crystal; case; functional; maximum restoring force on the Cl atom [eV/Å]; vertical rise Δz of Cl at maximum force [Å]; polar emission angle as the Cl comes clear of the surface [deg]; lateral translational energy of Cl upon detachment from the surface [eV]; instantaneous kinetic energy of the substrate atoms as the Cl breaks clear [eV]; max. displacement in the slab as the Cl gets clear [Å]
(111)-oriented Si slab terminated with one H per top atom and then given 7.8 Cl-for-H substitutions per nm²; recoil ejection of Cl from the surface, outermost Cl atom with 1 Cl-Si bond to the surface, 4.972 eV recoil along the outward surface normal, 1.15 nm² cell, 0 K, single trajectory; r2SCAN molecular dynamics; 2.83; 0.51; 1; 0.00; 0.21; 0.43